Calculated properties

PbSnC4N2H16I4Br2 (P1, triclinic) by HSE06 with spin-orbit coupling → spin splitting at the conduction edge in HSE06 213 meV, linear coefficient of the conduction edge's spin splitting in HSE06 2.03 eV Å, share of Rashba's pattern in the conduction edge's spins in HSE06 38 %, share of the conduction edge's spins on one axis in HSE06 70 %, overall share of the conduction edge's spins on one axis in HSE06 53 %, valley splitting of the valence edge in HSE06 0.000 meV